Calculated properties

bare rutile TiO2(110), reaction NH3 → NH2* + H* (dissociative adsorption), 1.15 nm² cell / r²SCAN+rVV10 (remark: sensitive to the slab's thickness) / R(H-O) in the transition-state geometry, new bond: 1.09 Å / R(N-Ti) in the transition-state geometry, new bond: 2.00 Å / d(H–N) at the TS (bond cleaved): 1.51 Å / lower-bound estimate of the transition structure's imaginary frequency: 298 1/cm
bare monoclinic HfO2(-111), reaction H2 → H* + H* (dissociative adsorption), cell area 1.31 nm² / r²SCAN+rVV10 / saddle-point distance R(H···O) of the bond formed in the reaction: 1.25 Å / saddle-point distance R(H···Hf) of the bond formed in the reaction: 2.09 Å / H-H distance at the transition state (a bond that the reaction breaks): 1.03 Å / lower bound on the imaginary barrier frequency ω‡: 939 1/cm